Computed values

KRbLaYTe$_4$ (space group P2/m) | HSE06 (remark: doubtful: it includes the strain energy of another functional's geometry) | energy of mixing ΔE$_{mix}$ (reference states: Rb$_2$LaYTe$_4$ and K$_2$LaYTe$_4$, both in space group P2/m) 6.275 meV/atom